Calculations on Ga<sub>4</sub>Al<sub>2</sub>Sb<sub>2</sub>PN<sub>3</sub> (space group Pm) with PBEsol yield a lattice constant a of 6.995 angstrom, a lattice parameter b of 3.335 angstrom, a unit-cell edge length c of 9.370 angstrom, a ρ<sub>calc</sub> of 4.940 g cm⁻³, an average nearest-neighbor distance ⟨d<sub>NN</sub>⟩ of 2.080 angstrom and an interaxial angle β in the conventional cell of 92.92 deg.
Calculations on Sn4S7Se (space group R3m) with PBEsol yield a lattice constant a of 7.394 angstrom, a unit-cell edge length c of 17.90 angstrom, a ρ<sub>calc</sub> of 4.576 g cm⁻³, an average nearest-neighbor distance ⟨d<sub>NN</sub>⟩ of 2.583 angstrom, a shortest bond length from Se to its first coordination sphere of 2.689 angstrom and a first-shell Se bond distance (max.) of 2.689 angstrom.
Calculations on VPtTe4 (space group P2/m) (-1% biaxial strain in the (001) plane) with PBE+D3(BJ) yield a lattice constant a of 5.568 angstrom, a lattice parameter b of 3.791 angstrom, a unit-cell edge length c of 6.919 angstrom, a ρ<sub>calc</sub> of 8.603 g cm⁻³, an average nearest-neighbor distance ⟨d<sub>NN</sub>⟩ of 2.687 angstrom and a shortest bond length from V to its first coordination sphere of 2.688 angstrom.
Calculations on Fe<sub>2</sub>GaAs (space group P2<sub>1</sub>) (biaxially strained by -2% in the (001) plane) with LDA yield a lattice constant a of 4.450 angstrom, a lattice parameter b of 4.449 angstrom, a unit-cell edge length c of 4.686 angstrom, a ρ<sub>calc</sub> of 9.185 g cm⁻³, an average nearest-neighbor distance ⟨d<sub>NN</sub>⟩ of 2.291 angstrom and a shortest bond length from Ga to its first coordination sphere of 2.319 angstrom.
Calculations on a sheet of WMo2SnTe8 with PBE+D3(BJ) yield a lattice constant a of 3.496 angstrom, a lattice parameter b of 6.266 angstrom, an average nearest-neighbor distance ⟨d<sub>NN</sub>⟩ of 2.773 angstrom, a vertical distance between the top and bottom atoms of 11.28 angstrom, a shortest bond length from Sn to its first coordination sphere of 2.876 angstrom and a first-shell Sn bond distance (max.) of 3.496 angstrom.
With PBEsol, we obtain for VNbO<sub>4</sub> (space group Cmmm) (biaxially strained by +0.5% in the (001) plane) a lattice constant a of 6.604 angstrom, a lattice parameter b of 6.696 angstrom, a unit-cell edge length c of 2.949 angstrom, a ρ<sub>calc</sub> of 5.293 g cm⁻³, an average nearest-neighbor distance ⟨d<sub>NN</sub>⟩ of 1.983 angstrom and a shortest bond length from Nb to its first coordination sphere of 1.995 angstrom.
Calculations on ScAgZr<sub>2</sub>O<sub>6</sub> (space group I-42m) with PBEsol yield a lattice constant a of 5.470 angstrom, a unit-cell edge length c of 8.303 angstrom, a ρ<sub>calc</sub> of 5.765 g cm⁻³ and an average nearest-neighbor distance ⟨d<sub>NN</sub>⟩ of 2.147 angstrom.
Calculations on IrIn2 (space group Fddd) (+1.6% biaxial strain in the (010) plane) with PBE yield a lattice constant a of 5.495 angstrom, a lattice parameter b of 9.814 angstrom, a unit-cell edge length c of 18.58 angstrom, a ρ<sub>calc</sub> of 11.19 g cm⁻³, an average nearest-neighbor distance ⟨d<sub>NN</sub>⟩ of 2.790 angstrom and a shortest bond length from Ir to its first coordination sphere of 2.747 angstrom.
With LDA, we obtain for ordered BaZr<sub>0.5</sub>Ti<sub>0.5</sub>O<sub>3</sub> (space group Fm-3m) a lattice constant a of 8.104 angstrom, a ρ<sub>calc</sub> of 6.362 g cm⁻³ and an average nearest-neighbor distance ⟨d<sub>NN</sub>⟩ of 2.158 angstrom.
Calculations on Zr<sub>4</sub>V<sub>4</sub>W<sub>3</sub>Re (space group C2/m) with PBE yield a lattice constant a of 9.183 angstrom, a lattice parameter b of 5.306 angstrom, a unit-cell edge length c of 9.123 angstrom, a ρ<sub>calc</sub> of 10.34 g cm⁻³, an average nearest-neighbor distance ⟨d<sub>NN</sub>⟩ of 2.783 angstrom and an interaxial angle β in the conventional cell of 109.3 deg.
Calculations on SnSb<sub>7</sub> (space group R3m) with PBE yield a lattice constant a of 8.668 angstrom, a unit-cell edge length c of 11.66 angstrom, a ρ<sub>calc</sub> of 6.373 g cm⁻³, an average nearest-neighbor distance ⟨d<sub>NN</sub>⟩ of 2.935 angstrom, a shortest bond length from Sb to its first coordination sphere of 2.922 angstrom and a first-shell Sb bond distance (max.) of 3.452 angstrom.
With PBE, we obtain for RuB4 (space group Pnnm) (+1.2% uniaxial strain along [100]) a lattice constant a of 4.814 angstrom, a lattice parameter b of 5.529 angstrom, a unit-cell edge length c of 3.110 angstrom, a ρ<sub>calc</sub> of 5.789 g cm⁻³, an average nearest-neighbor distance ⟨d<sub>NN</sub>⟩ of 1.807 angstrom and a shortest bond length from B to its first coordination sphere of 1.730 angstrom.
With PBEsol, we obtain for fcc Sn (uniaxially strained by +2.4% along [111]) (remark: doubtful: the k-mesh, or the interpolation on it, may be too coarse) a lattice constant a of 4.738 angstrom, a ρ<sub>calc</sub> of 7.419 g cm⁻³, an average nearest-neighbor distance ⟨d<sub>NN</sub>⟩ of 3.309 angstrom, a shortest bond length from Sn to its first coordination sphere of 3.309 angstrom, a first-shell Sn bond distance (max.) of 3.391 angstrom and a mean transverse strain ε<sub>trans</sub> of -1.242 %. As measured, unstrained Sn (white tin (tetragonal), I41/amd) has a density of 7.31 g/cm³.
With PBEsol, we obtain for InGaC<sub>3</sub>N<sub>6</sub> (space group R3c) a lattice constant a of 5.856 angstrom, a unit-cell edge length c of 28.30 angstrom, a ρ<sub>calc</sub> of 3.611 g cm⁻³ and an average nearest-neighbor distance ⟨d<sub>NN</sub>⟩ of 1.389 angstrom.
With PBE+U, we obtain for GdAlB<sub>4</sub> (space group Cmmm) a lattice constant a of 7.380 angstrom, a lattice parameter b of 9.421 angstrom and a unit-cell edge length c of 3.600 angstrom.
Calculations on Sr3HfRuO7 (space group I4mm) (-0.8% (001) biaxial strain) with PBE yield a lattice constant a of 4.020 angstrom, a unit-cell edge length c of 20.92 angstrom, a ρ<sub>calc</sub> of 6.431 g cm⁻³, an average nearest-neighbor distance ⟨d<sub>NN</sub>⟩ of 2.157 angstrom, a shortest bond length from Sr to its first coordination sphere of 2.426 angstrom and a first-shell Sr bond distance (max.) of 2.921 angstrom.